DFT results

Task: estimate the transition-state theory on rev-vdW-DF2//r²SCAN+rVV10 result for the ligand transfer O* + TaF5 → O-TaF4* + F*, which hands F to a top Si atom (originally bonded to 4 O) on amorphous SiO2 with 1.4 free OH per nm² (1.45 nm² cell) (remark: not checked against measurements; a higher saddle may lie on the way; a lower path may exist; one patch of a glass that a learned potential made; the barrier may be largely the molecule's release from another site; the site is in a strained three-membered ring; the surface is metastable, as it has a lower form).
Answer: log10 of the rate of crossing the barrier in s⁻¹ (from the gas at 1 Torr, per free site, 150 °C) -0.9, log10 of the rate of crossing the barrier in s⁻¹ (from the gas at 1 Torr, per free site, 250 °C) -0.8, log10 of the rate of crossing the barrier in s⁻¹ (from the gas at 1 Torr, per free site, 350 °C) -0.7, log10 of the rate constant of crossing the barrier in s⁻¹ (from the adsorbed state, 150 °C) -0.6, log10 of the rate constant of crossing the barrier in s⁻¹ (from the adsorbed state, 250 °C) 1.7 and log10 of the rate constant of crossing the barrier in s⁻¹ (from the adsorbed state, 350 °C) 3.3